First-principles data

We ran HSE06 on Li<sub>2</sub>TiCrSe<sub>4</sub> in P2/m, No. 10 and found that its net magnetic moment μ is 0.50 Bohr magnetons per atom.

We ran MACE-MPA-0 (machine-learned potential) on Hf<sub>2</sub>Zr<sub>2</sub>MnFe<sub>3</sub> in P4/mmm, No. 123 (4/4 superlattice) and found that its cell volume per atom is 15.8 Å3/atom.

When InCrFCl<sub>2</sub> in P4/mmm, No. 123 is calculated with BEEF-vdW, the density of states within about 0.4 eV of the Fermi energy is 0.175 states/eV per atom, the spin polarisation of the electronic states near the Fermi level is 99.91 % and the highest spin magnetic moment among all atomic sites is 3.700 Bohr magnetons.

When Ir<sub>2</sub>SnPb in P-6m2, No. 187 is calculated with PET-OMat-S (machine-learned potential), the bulk modulus B is 132 GPa.

We ran MACE-MPA-0+D3(BJ) (machine-learned potential) on CsGdSe<sub>2</sub> in R-3m, No. 166 and found that its Hill-averaged shear modulus G<sub>H</sub> is 23.03 GPa, its Young's modulus (Voigt–Reuss–Hill average) is 56.97 GPa, its elastic stiffness c11 is 68.12 GPa, its elastic stiffness c12 is 16.98 GPa, its elastic stiffness c13 is 21.87 GPa and its elastic stiffness c33 is 67.37 GPa.

When wolframite-type MgWO<sub>4</sub> in P2/c, No. 13 is calculated with r2SCAN (remark: doubtful), the hole eff. mass (directional harmonic avg.) is 3.671 m₀.

We ran PET-OMat-S (machine-learned potential) on VCr<sub>2</sub> in I4/mmm, No. 139 and found that its formation energy is -0.08 eV per atom.

We ran r2SCAN on Rb<sub>2</sub>AgAuC<sub>4</sub> in P-4m2, No. 115 (2/2 superlattice) and found that its theoretical band gap is 2.42 eV.

We ran PBEsol+DMFT on CoCuF<sub>4</sub> in Cmmm, No. 65 (1/1 superlattice) and found that its theoretical band gap is 6.17 eV.

When NaCuMnSe<sub>2</sub> in P3m1, No. 156 is calculated with r2SCAN, the net magnetic moment μ is 1.00 Bohr magnetons per atom.

We ran PBEsol on ordered CsBa<sub>0.5</sub>Sr<sub>0.5</sub>Sb in Pccm, No. 49 (1/1 superlattice) and found that its cell volume per atom is 48.4 Å3/atom.

We ran PBEsol on NbNiPd in Pmmn, No. 59 (2/2 superlattice) and found that its density of states within about 0.4 eV of the Fermi energy is 0.695 states/eV per atom.

When a 2D slab of Mg<sub>2</sub>Ga<sub>2</sub>S<sub>5</sub> is calculated with HSE06+D3, the a-axis length is 3.686 Å, the avg. NN distance r<sub>NN</sub> is 2.338 Å and the vertical height h between the lowest and highest atoms is 12.02 Å.

When MnPtNi<sub>6</sub> in P4/mmm, No. 123 (1/1 superlattice) is calculated with LDA, the magnetocrystalline anisotropy energy density (positive for an easy axis) is -1.599 MJ/m³, the orbital magnetic moment of the most magnetic element is 0.012 Bohr magnetons, the Poisson's ratio from the Hill-averaged bulk and shear moduli is 0.305, the longitudinal sound velocity v<sub>l</sub> (polycrystalline) is 5.665 km/s, the transverse acoustic velocity v<sub>T</sub> in polycrystalline form is 2.998 km/s and the Debye temperature derived from elastic moduli is 451.4 K.

Experiment gives Ni3Mn (Pm-3m) a saturation moment per atom of 1.1 μB (Cu3Au type, 0 K, ordered). We ran optPBE-vdW on L12 Ni3Mn in Pm-3m and found that its net magnetic moment μ is 1.13 Bohr magnetons per atom.

We ran GFN1-xTB (tight binding) on WS<sub>2</sub> in R-3m, No. 166 and found that its density of states within about 0.4 eV of the Fermi energy is 0.415 states/eV per atom.

When Hf<sub>3</sub>Zr<sub>3</sub>FeSe<sub>2</sub> in P31m, No. 157 (2/2 superlattice) is calculated with r2SCAN, the density of states within about 0.4 eV of the Fermi energy is 0.628 states/eV per atom.

We ran PET-MAD-S 1.6 (machine-learned potential) on LaCuAuGaGe in P-4m2 (2 + 2 superlattice) and found that its formation energy is -0.61 eV per atom.

When ordered Ba<sub>0.5</sub>Sr<sub>0.5</sub>Mg<sub>0.5</sub>Zn<sub>0.5</sub>Si in Pmm2, No. 25 (1/1 superlattice) is calculated with MN15-L, the reflectance R at λ = 589 nm is 50.58 %, the imaginary refractive index (589 nm) is 2.731, the real part of the complex refractive index at 193 nm is 0.791 and the imaginary refractive index (193 nm) is 1.772.

We ran r2SCAN on MgAgHf2Zr2Pd2 in P4mm (2 + 2 superlattice) and found that its density of states within about 0.4 eV of the Fermi energy is 0.518 states/eV per atom.

We ran PBEsol on ordered NiZr<sub>0.5</sub>Ti<sub>0.5</sub> in P-1, No. 2 (4/4 superlattice) and found that its density of states within about 0.4 eV of the Fermi energy is 0.864 states/eV per atom.

When Co3Ru3Al5Ge in Cmmm (2 + 2 superlattice) is calculated with r2SCAN, the density of states within about 0.4 eV of the Fermi energy is 0.497 states/eV per atom, the spin polarisation of the electronic states near the Fermi level is 8.58 % and the highest spin magnetic moment among all atomic sites is 0.488 Bohr magnetons.

When Nb5Cu in Cmmm is calculated with r2SCAN, the formation energy is 0.07 eV per atom.

When BaAg<sub>2</sub> in P6/mmm, No. 191 is calculated with PBEsol, the reflectance R at λ = 589 nm is 60.89 %, the real part of the complex refractive index at 589 nm is 1.643, the imaginary refractive index (589 nm) is 3.133 and the imaginary refractive index (193 nm) is 1.379.

We ran SevenNet-0 (machine-learned potential) on CrMnP<sub>2</sub> in Pmn2<sub>1</sub>, No. 31 and found that its Hill-averaged shear modulus G<sub>H</sub> is 56.45 GPa, its Young's modulus (Voigt–Reuss–Hill average) is 149.0 GPa, its maximum zone-centre vibrational frequency of the computational cell is 407.6 1/cm, its Poisson's ratio from the Hill-averaged bulk and shear moduli is 0.319, its longitudinal sound velocity v<sub>l</sub> (polycrystalline) is 6.036 km/s and its transverse acoustic velocity v<sub>T</sub> in polycrystalline form is 3.110 km/s.

When ordered Sn<sub>3</sub>Te<sub>0.5</sub>Se<sub>0.5</sub> in Pmmm, No. 47 (1/1 superlattice) is calculated with HSE06 (remark: doubtful: it includes the strain energy of another functional's geometry), the formation energy is -0.06 eV per atom.

We ran RPA@r2SCAN on ScPtPdCd in I-4m2 and found that its formation energy is -0.85 eV per atom.

When Lu<sub>2</sub>H<sub>2</sub>ClI<sub>3</sub> in P3m1, No. 156 is calculated with HSE06+BSE, the BSE refractive index at 589 nm is 2.488.

When CaRhO in P4<sub>2</sub>/mmc, No. 131 is calculated with optB88-vdW (remark: doubtful: it includes the strain energy of another functional's geometry), the formation energy is -1.53 eV per atom.

We ran HSE06 on Sr<sub>2</sub>HgSn in P4/mmm, No. 123 (remark: doubtful: it includes the strain energy of another functional's geometry) and found that its formation energy is -0.63 eV per atom.

We ran r2SCAN on AgIn2 in P63/mmc and found that its a-axis length is 3.391 Å, its lattice constant c is 13.58 Å, its mass per unit volume is 8.288 g/cm³, its avg. NN distance r<sub>NN</sub> is 2.907 Å and its mean Ag–neighbor distance (6 nearest neighbors) is 2.907 Å.

We ran rVV10 on USbAsO6 in Cm (1 + 1 superlattice) and found that its cell volume per atom is 14.7 Å3/atom.